| Crystal | Space group | Case | Method | Remark | Result |
|---|---|---|---|---|---|
| dissociation of adsorbed SiBr2I into adsorbed SiBrI and adsorbed Br on the Si-terminated (021) surface of ZrSi2 (c < a < b setting) | - | - | r2SCAN+rVV10//rev-vdW-DF2 | the same calculation in rev-vdW-DF2 missed its lab check; the saddle is mainly another motion than the bond's breaking | activation barrier from the adsorbed reactant 0.34 eV |
| Ge(100)(2×1)-H (one H atop each dimer atom) with 6.3 Cl per nm² substituted for H | - | cell area 1.28 nm² | RPBE//r2SCAN+rVV10 | r2SCAN+rVV10 missed its lab check on level shifts | shift of the vacuum level from the unmodified surface (against the potential deep in the slab) 1.49 eV |
| hexagonal Re | P6_3/mmc, no. 194 | unsupported Ø 0.64 nm nanowire with [2-1-10] axial orientation, made, periodic cell containing 6 atoms | r²SCAN | - | density of states at the Fermi level 0.946 states/(eV atom) |
| wurtzite GaN | P6_3mc, no. 186 | arsenic substituting for nitrogen paired with iron substituting for gallium, lowest-energy structure taken separately for each charge | DD-r2SCAN | not checked against measurements | transition level above valence band (+1/0) 1.35 eV; pressure coefficient of the transition level's height above the valence band (+1/0) 9 meV/GPa; pressure coefficient of the transition level's depth below the conduction band (+1/0) 28 meV/GPa |
| loss of one H atom from adsorbed CH3CH(CH3)OH to the Ir(111) surface, leaving CH3C(CH3)OH* and H*, at a chlorine precoverage of 7.8 atoms per nm² | - | A = 1.03 nm² | rev-vdW-DF2 | this method missed its lab check on clean surfaces' barriers; the barrier may be too high, as the path starts above the reactants' lowest state; the search may have missed a lower arrangement of the layer; the barrier may be too low, as DFT didn't follow the whole path; any barrier to entering the layer is left out | energy of the transition state relative to the gas-phase reactant 0.18 eV |
| sulfur vacancy with an added fluorine atom near the interface of amorphous HfO2 deposited on monolayer WS2 | - | defect depth 1.5 Å from interface 1, host monolayer WS2 | HISS | one site in one model; includes a wider rearrangement of the stack; its depth differs with its charge; the same calculation in HSE06 missed its lab check | transition level above valence band of monolayer WS2 (0/-2) 1.89 eV |
| Q³ α-cristobalite SiO2(101) surface (4.9 SiOH nm⁻²) | - | gain peak (mostly the O-H stretch of OH bonded to Si) in the infrared difference spectrum (after less before, reacting groups only, field normal to the surface, 20 cm-1 line width) of the step Sn-O-H* + HfCl4 → Sn-O-HfCl3* + HCl (earlier: SnCl4 binds at O-H and loses Cl as HCl, then H2O replaces the grafted group's Cl with OH, releasing HCl (three times)), simulation cell of 1.6 nm² | r2SCAN+rVV10 | such values missed their lab check in r2SCAN+rVV10; the product may have lower forms | harmonic wavenumber 3824 cm-1 |
| h-BN | P63/mmc | B on N's site next to Be on B's site, at the measured lattice, charge +3, atom: Be with 3 N at 1.73 to 1.78 Å and 1 B at 2.00 Å, part of the defect | r2SCAN ΔSCF | such values missed their lab check, which had only other elements | core-level Be 1s binding-energy shift (relative to Be on B's site at charge -1) 8.00 eV |
| reaction SiH2I2* → SiHI2* + H* on Si-terminated IrSi(011) (axes b < a < c) precovered with 2.5 CH2CHCH2 per nm² | - | A = 1.57 nm² | r2SCAN+rVV10//rev-vdW-DF2 | not checked against measurements; it may split as it lands; the layer rearranges into a higher form than its reference, and a lower one may exist | reaction energy (each species adsorbed separately) -1.97 eV |
| orthorhombic HfO2 | Pca2_1, no. 29 | mode I cleavage on (010), polar orthorhombic structure, axes b < c < a, cut between atomic planes 0.71 Å apart, with O outermost on both sides | PBEsol on rescaled r2SCAN geometries | not checked against measurements | relaxed work of separation (both faces together, in the 1×1 cell) 3.84 J/m²; rigid work of separation (both faces together, unrelaxed) 5.48 J/m²; peak traction (in rigid separation, estimated at r2SCAN's peak opening) 44.8 GPa |
| RuAl(110) bearing 1.0 Br per nm² on the terrace | - | etch step *RuBr + *Br → RuBr2(g) (the Ru is an adatom, and takes Br from the terrace), cell area 1.00 nm² | r2SCAN+rVV10 | r2SCAN+rVV10's magnetism here may be an artefact; the open-shell product is less sure | zero-point correction to the reaction energy (to the separated products) -0.03 eV |
| amorphous multicomponent oxide with In, Ga and Zn cations in a mole ratio of 1:4:1 | - | Zn atom (bonded to 4 O at 1.94 to 2.06 Å), pristine, quenched model 7 | LAK on r2SCAN geometries | such values missed their lab check; a learned potential made the glass | quadrupole coupling C_Q of ⁶⁷Zn -22.6 MHz |
| Al(CH3)I on Al-terminated ZrAl3(110) with the ZrAl₃-type (D0₂₃) structure | - | - | rev-vdW-DF2 | some starts fell apart, so it may be short-lived | net Bader charge on the adsorbate -0.50 e; work function change on adsorption (one adsorbate per 1.47 nm²) 0.16 eV; highest harmonic wavenumber of the adsorbate 3007 cm-1 |
| Ce-doped α-Ga2O3 (space group R-3c), 1.56% Ce on the Ga sublattice, 6.5×10²⁰ cm⁻³ | - | periodic neutral impurities, r2SCAN lattice of the undoped host, spin-orbit coupling neglected | TASK on r2SCAN geometries | not checked against measurements; dopant states pin the Fermi level, so the carrier count is an estimate | mean energy of the lowest minority-spin Ce f level in the conduction band (above the valence band edge) 6.72 eV; bottom of the lowest minority-spin Ce f level in the conduction band (above the valence band edge) 6.55 eV; top of the lowest minority-spin Ce f level in the conduction band (above the valence band edge) 6.82 eV; filling of the lowest minority-spin Ce f level in the conduction band 0.0 %; share on Ce of the lowest minority-spin Ce f level in the conduction band 91 % |
| reaction SiH2I2* → SiHI2* + H* on Si-terminated tetragonal MoSi2(112) precovered with 3.6 (Cp) per nm² | - | A = 1.65 nm² | RPBE//rev-vdW-DF2 | the layer rearranges into a higher form than its reference, and a lower one may exist; the search may have missed a lower arrangement of the layer; the barrier may be too low, as DFT didn't follow the whole path; the clean surface was searched harder than the layer; the clean surface's cell may differ in width | energy of the transition state less that on the clean surface, both relative to the gas 1.83 eV |
| second intermediate in the aqueous cleavage of the Si-O bond of SiF3-OTi(OH)3 (a cluster model of a silicate of Ti) by F⁻ | - | 3 further explicit waters, etchant at 1 mol/L, associative path; at this point: adduct | B3LYP-D4/C-PCM | - | Si-O distance (bond to the leaving group) 1.769 Å |
| amorphous InGaZnO4 with 6.9 OH per nm² | - | band of the bend of OH bonded to two Zn (the 3rd highest in wavenumber of 3 such; one mode per cell) at the reacting site before the step O-MoO2Cl* + H2O → O-MoO2(OH)* + HCl (earlier: MoO2Cl2 binds at O-H and loses Cl as HCl), 1.2 nm² cell | rev-vdW-DF2 | not checked against measurements; one small patch, and a learned potential made the glass | infrared intensity (per cell, field normal to the surface) 18 km/mol |
| cassiterite (SnO2) | - | iridium substituting for tin, charge +1, spin 1, about D2h symmetry, nucleus: Sn with 6 O at 2.05 to 2.15 Å, 3.73 Å from the atom with the most spin, mean of 4 alike | HSE | - | net spin on the atom (in its Voronoi cell) 0.002 electrons; net d spin on the atom (in its PAW sphere) 0.002 electrons; net f spin on the atom (in its PAW sphere) 0.001 electrons |
| cubic Y2O3 | Ia-3, no. 206 | strontium substituting for yttrium, Wyckoff 8a site, 6-fold coordinated by O, mean neighbour distance 2.28 Å | HSE | the host's gap may be too narrow; not checked against measurements | transition level above valence band (+1/-1) 0.85 eV; transition level below conduction band (+1/-1) 4.81 eV |
| trigonal W2C | P-31m, no. 162 | osmium substituting for tungsten | r²SCAN | - | Bader charge of Os -0.03 e; magnetic moment of Os 0 μB; relaxation volume -0.8 Å³; shortest Os-C distance 2.04 Å |
| amorphous Ga-Zn oxide (Ga:Zn = 1:1) | - | O atom (neighbours Ga at 1.80 Å (which has 4 O), Zn at 1.94 Å (5 O), Zn at 1.96 Å (4 O)), defect-free, quenched sample 2, 1 eV broadening, energy scale calibrated to ZnO's measured peak | r2SCAN with half a core hole | not checked against measurements; a learned potential made the glass | peak cross-section of the O K-edge absorption (1st of 3 peaks) 0.96 Mb; peak cross-section of the O K-edge absorption (2nd of 3 peaks) 0.85 Mb; peak cross-section of the O K-edge absorption (3rd of 3 peaks) 0.69 Mb |
| gas-phase reaction Pt(C5H4CH3)(CH3)3 + HBr → Pt(CH3)3Br + C5H5CH3 | - | MeCpH: 1-methylcyclopentadiene | ωB97M-V//ωB97X-D3(BJ) | this method missed its lab check on transition metals' reaction enthalpies | reaction enthalpy at 298 K 31.2 kJ/mol; Gibbs energy of reaction at 100 °C and 1 bar 12.2 kJ/mol; Gibbs energy of reaction at 200 °C and 1 bar 7.3 kJ/mol; Gibbs energy of reaction at 300 °C and 1 bar 2.6 kJ/mol; Gibbs energy of reaction at 400 °C and 1 bar -2.0 kJ/mol |
| Al(111) (clean surface) | - | surface Al atom (bonded to 8 Al, and to O of the adsorbate; level with the adsorbate-free surface's top heavy atom) beside reacted W(CO)6 (split into C6O5W (on Al) and O (on Al)), surface coverage 0.91 nm⁻² | PBEsol ΔSCF on r2SCAN+rVV10 geometries | its lab check passed, but had no case like this; other products may be lower | core-level Al 2p3/2 binding energy (from the Fermi level, calibrated to one measured line) 73.09 eV; core-level Al 2p3/2 binding-energy shift (relative to the substrate's own line) 0.45 eV |
| amorphous multicomponent oxide with In, Ga and Zn cations in a mole ratio of 5:1:6 | - | Zn atom (with a share of the trapped electrons; neighbours O at 1.90, 1.94 and 2.04 Å; nearest metal In at 2.53 Å; 2.26 Å from the defect) at interstitial H (charge -1; as a hydroxyl; nearest metals Zn at 2.3 Å, Zn at 2.4 Å, Zn at 2.5 Å, In at 2.5 Å and Zn at 2.8 Å) | LAK ΔSCF on r2SCAN geometries | not checked against measurements; a learned potential made the glass; it may ionize in a larger cell; metals trap two of the electrons, and in HSE06 such forms are almost never as stable as charge +1; without the cell's charged background, about 0.2 eV higher per unit of positive charge | core-level Zn 2p binding-energy shift (relative to its element's mean in the defect-free film) -0.31 eV |